## Ga4AuPd3 [R3]
DFT-r2SCAN results
real dielectric function ε_1(633 nm): 1.2
imaginary relative permittivity (2nk) at 633 nm: 33

## NiAs-type TiSe [P63/mmc]
DFT-r2SCAN results
real dielectric function ε_1(633 nm): -1.4
imaginary relative permittivity (2nk) at 633 nm: 11

## NiAgTe [F-43m]
DFT-r2SCAN results
real dielectric function ε_1(633 nm): 5.5
imaginary relative permittivity (2nk) at 633 nm: 5.5

## IrSrSi [P213]
DFT-r2SCAN results
real dielectric function ε_1(633 nm): 7.0
imaginary relative permittivity (2nk) at 633 nm: 21

## MgNbB4 [Immm]
DFT-r2SCAN results
real dielectric function ε_1(633 nm): 1.2
imaginary relative permittivity (2nk) at 633 nm: 16

## RhRuLaAs2 [I-4m2]
DFT-r2SCAN results
real dielectric function ε_1(633 nm): 3.8
imaginary relative permittivity (2nk) at 633 nm: 18

## Ir6ScSi4 [P-6m2]
DFT-r2SCAN results
real dielectric function ε_1(633 nm): 6.4
imaginary relative permittivity (2nk) at 633 nm: 24

## Cu10MgLa [Pmmm]
DFT-r2SCAN results
real dielectric function ε_1(633 nm): -11
imaginary relative permittivity (2nk) at 633 nm: 13

## Ti3C2Sb [P63/mmc]
DFT-r2SCAN results
real dielectric function ε_1(633 nm): -4.6
imaginary relative permittivity (2nk) at 633 nm: 14

## AuCo4Ta [F-43m]
DFT-r2SCAN results
real dielectric function ε_1(633 nm): -1.0
imaginary relative permittivity (2nk) at 633 nm: 23

## Sn3AgPt4Sr2 [P-4m2]
DFT-r2SCAN results
real dielectric function ε_1(633 nm): -5.2
imaginary relative permittivity (2nk) at 633 nm: 9.7

## Ca3Zn3Si [C2/m]
DFT-r2SCAN results
real dielectric function ε_1(633 nm): -1.4
imaginary relative permittivity (2nk) at 633 nm: 15

## VSiP [C2/m]
DFT-r2SCAN results
real dielectric function ε_1(633 nm): 20
imaginary relative permittivity (2nk) at 633 nm: 29

## Sn4InPt3La2 [P-4m2]
DFT-r2SCAN results
real dielectric function ε_1(633 nm): 4.2
imaginary relative permittivity (2nk) at 633 nm: 18

## In4ZnMg4 [I4/mmm]
DFT-r2SCAN results
real dielectric function ε_1(633 nm): -39
imaginary relative permittivity (2nk) at 633 nm: 21

## Zr5Rh4Zn [P4/mmm]
DFT-r2SCAN results
real dielectric function ε_1(633 nm): -6.0
imaginary relative permittivity (2nk) at 633 nm: 16

## PdPtTe3 [R-3]
r²SCAN+rVV10 results
real dielectric function ε_1(633 nm): -1.6
imaginary relative permittivity (2nk) at 633 nm: 18

## CuPtPdMg3Y3 [P-6]
DFT-r2SCAN results
real dielectric function ε_1(633 nm): -9.4
imaginary relative permittivity (2nk) at 633 nm: 18

## InCa3 [P63/mmc]
DFT-r2SCAN results
real dielectric function ε_1(633 nm): -10
imaginary relative permittivity (2nk) at 633 nm: 9.6

## Au6Cu5Rh [Immm]
DFT-r2SCAN results
real dielectric function ε_1(633 nm): -12
imaginary relative permittivity (2nk) at 633 nm: 16

## InMg2 [P-1]
DFT-r2SCAN results
real dielectric function ε_1(633 nm): -36
imaginary relative permittivity (2nk) at 633 nm: 20

## Ni2TaSb2 [Pnma]
r²SCAN+rVV10 results
real dielectric function ε_1(633 nm): 12
imaginary relative permittivity (2nk) at 633 nm: 16

## Ba2IrZnN [P4/mmm]
r²SCAN+rVV10 results
real dielectric function ε_1(633 nm): -3.6
imaginary relative permittivity (2nk) at 633 nm: 8.9

## Hf6NbBi2 [P-62m]
DFT-r2SCAN results
real dielectric function ε_1(633 nm): 2.8
imaginary relative permittivity (2nk) at 633 nm: 26